Calculated properties

Ag2CdGeTe4 in I-4, holes in the valence band by HSE06+SOC → thermopower S with 1e+18 carriers/cm³ at 600 K 536 μV K⁻¹, thermopower S with 1e+19 carriers/cm³ at 600 K 345 μV K⁻¹, thermopower S with 1e+20 carriers/cm³ at 600 K 169 μV K⁻¹, thermopower S with 1e+21 carriers/cm³ at 600 K 59 μV K⁻¹
Ba2InSbO in P21/m by r2SCAN+rVV10 → root-mean-square displacement of antimony atoms along a at 298 K 0.111 Å, square root of the b-axis mean-square displacement of Sb at 298 K 0.099 Å, rms thermal displacement of Sb atoms parallel to c at 298 K 0.124 Å, root-mean-square displacement of oxygen atoms along a at 298 K 0.113 Å, square root of the b-axis mean-square displacement of O at 298 K 0.112 Å, rms thermal displacement of O atoms parallel to c at 298 K 0.124 Å